With DFT (PBEsol), we obtain for Rb₂AgRhCl₆ (No. 225) a calculated smallest valence-to-conduction band gap at the same k-point of 0.452 eV. With DFT (r2SCAN), we obtain for Bi2RuTiO6 (R-3m) (at 3 GPa) a lattice constant a of 5.434 Å, a unit cell dimension c of 14.69 Å, a theoretical density of 8.789 g cm⁻³, a mean NN distance of 2.042 Å, a min. Ru–1NN distance of 2.049 Å and a first-shell Ru bond distance (max.) of 2.049 Å. With mBJ, we obtain for Pb₂AlTaO₆ (No. 148) a directional harmonic mean hole mass ⟨1/mh*⟩⁻¹ of 0.626 m₀. Calculations on PrNiO₂ (No. 123) with optPBE-vdW yield a V/N of 13 Å^3/atom. Calculations on Au₂CuGe₄ (No. 166) with hybrid DFT (HSE06) yield a mean density of states in a window of roughly ±0.2 eV centred on EF of 0.359 states/eV per atom. With DFT (r2SCAN), we obtain for MgZrIrCo (No. 216) a V/N of 15 Å^3/atom. With WC, we obtain for LaCuPO (No. 166) (remark: doubtful: it includes the strain energy of another functional's geometry) an E_f of -1.8 eV per atom. With DFT (r2SCAN), we obtain for Y3PS2 (C2/m) (C2/m order) an E_f of -2.2 eV per atom. With DFT (PBEsol), we obtain for Hg4PbTe5 (R-3m) (on the lattice of Cd4PbTe5) a mean density of states in a window of roughly ±0.2 eV centred on EF of 0.497 states/eV per atom. Calculations on BaFeNiP₂ (No. 22) with LDA+SOC yield a net spin moment of 0.0 μB/atom. Calculations on Ge₂In₂S₅ (No. 164) with DFT-LDA yield a CBM effective mass of 0.29 m₀. Calculations on Nb3Sb2 (R-3m) with WC yield a mean density of states in a window of roughly ±0.2 eV centred on EF of 0.686 states/eV per atom.